Calculated properties

DFT-HSE06 gives Au1 Lu1 Si1 (space group No. 187) a density of states N(E) averaged over approximately E_F ± 0.2 eV of 0.137 states/eV per atom.
DFT-PBEsol gives a (001)-oriented surface of Ca2 Ni1 (space group No. 63) (11.9 Å thin film) a density of states N(E) averaged over approximately E_F ± 0.2 eV of 0.772 states/eV per atom.
DFT-HSE06 predicts that PtGaSi (space group P4/nmm) has a density of states N(E) averaged over approximately E_F ± 0.2 eV of 0.324 states/eV per atom.
DFT-HSE06 gives Ge1 Mn1 Ta1 (space group No. 189) a density of states N(E) averaged over approximately E_F ± 0.2 eV of 0.342 states/eV per atom, a spin polarisation near the Fermi level of 24.90 % and a maximum site-projected spin moment of 3.547 μB.
DFT-r2SCAN predicts that a (11-20)-oriented surface of Ga2 La1 Ni2 Sc1 (space group No. 164) (8.5 Å thin film) has a density of states N(E) averaged over approximately E_F ± 0.2 eV of 0.911 states/eV per atom.
DFT-HSE06 gives C1 Hf1 N1 Zr1 (space group No. 156) a density of states N(E) averaged over approximately E_F ± 0.2 eV of 0.206 states/eV per atom.
SG4 predicts that a (100)-oriented surface of Ag5 Au4 In1 (space group No. 12) (14.5 Å thin film) has a density of states N(E) averaged over approximately E_F ± 0.2 eV of 0.292 states/eV per atom.
HSEsol gives a (11-20)-oriented surface of C1 N3 Ti3 V1 (space group No. 160) (7.4 Å thin film) a density of states N(E) averaged over approximately E_F ± 0.2 eV of 0.305 states/eV per atom.
BEEF-vdW predicts that a (11-20)-oriented surface of N3 Nb2 Ti1 (space group No. 187) (8.7 Å thin film) has a density of states N(E) averaged over approximately E_F ± 0.2 eV of 0.592 states/eV per atom.
r²SCAN+rVV10 predicts that a (10-10)-oriented surface of Ge1 Ni1 Zr1 (space group No. 186) (10.6 Å thin film) has a density of states N(E) averaged over approximately E_F ± 0.2 eV of 0.623 states/eV per atom.
DFT-PBEsol predicts that a (11-20)-oriented surface of Gd1 P1 Pt1 (space group No. 187) (8.2 Å thin film) has a density of states N(E) averaged over approximately E_F ± 0.2 eV of 0.396 states/eV per atom, a spin polarisation near the Fermi level of 4.34 % and a maximum site-projected spin moment of 6.952 μB.
r²SCAN+D3(BJ)-ATM predicts that a (10-10)-oriented surface of N1 Ta1 W1 (space group No. 157) (18.0 Å thin film) has a density of states N(E) averaged over approximately E_F ± 0.2 eV of 0.507 states/eV per atom.
DFT (LDA) gives the (110) surface of TiAgCuAl (space group P4mm) (6.0 Å film) a density of states N(E) averaged over approximately E_F ± 0.2 eV of 0.925 states/eV per atom.
DFT-HSE06 gives a (100)-oriented surface of Ba1 Pd1 Sr3 (space group No. 107) (9.1 Å thin film) a density of states N(E) averaged over approximately E_F ± 0.2 eV of 0.602 states/eV per atom.
DFT-HSE06 gives a (11-20)-oriented surface of ordered Mg1.5Zn1.5La (space group No. 160) (5.0 Å thin film) (remark: doubtful) a density of states N(E) averaged over approximately E_F ± 0.2 eV of 0.545 states/eV per atom.
DFT-HSE06 gives Sc2Hf3N4 (space group P-3m1) a density of states N(E) averaged over approximately E_F ± 0.2 eV of 0.229 states/eV per atom.
DFT-HSE06 gives a (100)-oriented surface of Ag3 Au2 Cu2 (space group No. 65) (10.2 Å thin film) a density of states N(E) averaged over approximately E_F ± 0.2 eV of 0.236 states/eV per atom.
DFT-r2SCAN gives a (100)-oriented surface of Cu1 Ta1 Ti1 (space group No. 129) (8.0 Å thin film) a density of states N(E) averaged over approximately E_F ± 0.2 eV of 0.877 states/eV per atom.
HISS gives Ge2 Ni3 (space group No. 166) a density of states N(E) averaged over approximately E_F ± 0.2 eV of 0.395 states/eV per atom.
DFT-r2SCAN gives a (111)-oriented surface of L12-ordered AgCu3 (4.3 Å thin film) a density of states N(E) averaged over approximately E_F ± 0.2 eV of 0.282 states/eV per atom.
DFT-r2SCAN gives BaCa2Mg2In2 (space group R-3m) a density of states N(E) averaged over approximately E_F ± 0.2 eV of 0.357 states/eV per atom.
DFT-r2SCAN gives a (110)-oriented surface of Pd4 Pt4 Zn1 (space group No. 139) (11.6 Å thin film) a density of states N(E) averaged over approximately E_F ± 0.2 eV of 1.102 states/eV per atom.
DFT-r2SCAN gives a (101)-oriented surface of Al2 Ba1 Ge2 (space group No. 139) (8.1 Å thin film) a density of states N(E) averaged over approximately E_F ± 0.2 eV of 0.336 states/eV per atom.
HSE03 predicts that MnP-type PtGe (space group Pnma) has a density of states N(E) averaged over approximately E_F ± 0.2 eV of 0.224 states/eV per atom.
DFT-PBEsol predicts that Au3 Ti1 Zn2 (space group No. 123) has a density of states N(E) averaged over approximately E_F ± 0.2 eV of 0.519 states/eV per atom, a spin polarisation near the Fermi level of -1.84 % and a maximum site-projected spin moment of 0.576 μB.
DFT-r2SCAN predicts that the (010) surface of MoRuNi (space group P21/m) (10.6 Å film) has a density of states N(E) averaged over approximately E_F ± 0.2 eV of 1.008 states/eV per atom.
DFT-HSE06 gives a (001)-oriented surface of Al6 Cu1 Ni2 Rh3 (space group No. 12) (18.7 Å thin film) a density of states N(E) averaged over approximately E_F ± 0.2 eV of 0.303 states/eV per atom.
DFT-r2SCAN gives a two-dimensional structure of Ti2CF2 MXene (thickness of 2 layers) a density of states N(E) averaged over approximately E_F ± 0.2 eV of 0.353 states/eV per atom.
BEEF-vdW gives the (101) surface of Ag3Te2 (space group P-421m) (8.3 Å film) a density of states N(E) averaged over approximately E_F ± 0.2 eV of 0.585 states/eV per atom.
r²SCAN+rVV10+SOC gives a (10-10)-oriented surface of Au1 Ba6 Pt2 (space group No. 162) (6.8 Å thin film) a density of states N(E) averaged over approximately E_F ± 0.2 eV of 0.792 states/eV per atom.
HSE12s gives a (10-10)-oriented surface of C1 Sn1 Ta1 Zr1 (space group No. 164) (11.4 Å thin film) a density of states N(E) averaged over approximately E_F ± 0.2 eV of 0.524 states/eV per atom.
DFT-PBEsol gives Heusler TiPd2Sn a density of states N(E) averaged over approximately E_F ± 0.2 eV of 0.620 states/eV per atom and a mean carrier speed at the Fermi energy of 3.391 10⁵ m/s.